DFT results

ωB97M-V//ωB97X-D3(BJ) predicts that the gas-phase dissociative ionization e⁻ + As(SiH3)3 → As(SiH3)2 + SiH3⁺ + 2 e⁻ (remark: not checked against measurements) has a thermochemical threshold energy at 0 K of 10.86 eV.